Simulation summary

According to DFT (r2SCAN), t-phase Hf0.25Zr0.75O2 (P42/nmc) with 6.25% Ga (cation-site basis) and 1.56% compensating O vacancies (O-site basis) (zero stress, one Zr23Hf7Ga2O63 special quasirandom structure (SQS)) (remark: not checked against measurements) has a mean optical dielectric constant of 4.92.
At the r2SCAN+rVV10 level, (Y, W) co-doped monoclinic HfO2 (P21/c) with 6.25% Y and 3.12% W on the cation sites (zero stress, one Hf29Y2WO64 special quasirandom structure (SQS)) (remark: not checked against measurements) shows a mean optical dielectric constant of 4.63.
According to hybrid DFT (HSE06), (Ca, Mo) co-doped monoclinic ZrO2 (P21/c) with 6.25% Ca and 6.25% Mo on the cation sites (zero stress, one Zr28Ca2Mo2O64 special quasirandom structure (SQS)) (remark: not checked against measurements) has a mean optical dielectric constant of 4.60.
At the DFT (r2SCAN) level, tetragonal (P42/nmc) Hf0.5Zr0.5O2 with Al on 6.25% of the cation sites and Cl on 3.12% of the anion sites (stress-free, one quasi-random Hf15Zr15Al2O62Cl2 cell) (remark: not checked against measurements; the tetragonal cell is distorted, and is tetragonal only on average; the cell is held, and may deform if free) shows a mean optical dielectric constant of 4.78.
At the DFT-LDA level, (Ga, P) co-doped monoclinic Hf0.5Zr0.5O2 (P21/c) with 3.12% Ga and 3.12% P on the cation sites (zero stress, one Hf15Zr15GaPO64 special quasirandom structure (SQS)) (remark: not checked against measurements) shows a mean optical dielectric constant of 5.03.
According to r2SCAN+rVV10, polar orthorhombic (Pca21) HfO2 with Se on 3.12% of the anion sites (stress-free, Hf32O62Se2 cell) (remark: not checked against measurements) has a mean optical dielectric constant of 5.01.
According to r2SCAN+rVV10, tetragonal (P42/nmc) ZrO2 with Sc on 12.5% of the cation sites and W on 6.25% of the cation sites (stress-free, one quasi-random Zr26Sc4W2O64 cell) (remark: not checked against measurements) has a mean optical dielectric constant of 5.11.
At the DFT (PBEsol) level, (Mg, Nb) co-doped monoclinic HfO2 (P21/c) with 3.12% Mg and 6.25% Nb on the cation sites (zero stress, one Hf29Nb2MgO64 special quasirandom structure (SQS)) (remark: not checked against measurements) shows a mean optical dielectric constant of 5.05.